Simulation summary

Lu2ZnO4 (No. 12), at 300 K
functional: r²SCAN
heat-carrier mean free path (median): 35 nm
median group velocity of heat-carrying phonons: 2.7 km/s
median phonon scattering time for heat-carrying modes: 12 ps